{"compound": "Co4InSe8", "space_group": "No. 216", "system": "substitutional Bi on the In site, 1 in 4", "method": "DFT (PBEsol)", "ΔE_sub [eV]": 1.10}
{"compound": "La2Fe3", "space_group": "No. 164", "method": "MS-PBEl", "total magnetic moment per atom [Bohr magnetons per atom]": 0.81}
{"compound": "Sc3GaO6", "space_group": "Cmc21", "system": "neutral Ga vacancy, 40-atom cell", "method": "B1WC", "computed largest Eg near the Fermi energy [eV]": 3.406, "computed energy gap between occupied and unoccupied states [eV]": 1.887, "net spin magnetisation per cell [Bohr magnetons]": 3, "largest atomic spin magnetic moment [Bohr magnetons]": 0.655}
{"compound": "PrCrO4", "space_group": "I41/amd", "system": "(110) surface, 10.2 Å film", "method": "DFT (PBEsol)", "surface formation energy [J/m^2]": 0.65}